Computed values

CAM-B3LYP gives an I atom occupying a Cl lattice site (2-fold site) in WCl3Br (C2/m, No. 12) (2.78% I) a calculated widest band gap in the vicinity of the Fermi level of 3.890 eV and a calculated highest occupied to lowest unoccupied eigenvalue gap of 3.890 eV.

HSE predicts that the Sr2GaSbP (010) surface (P2_1/m, No. 11) (4.4 Å film) has a calculated energy band gap of 0.24 eV.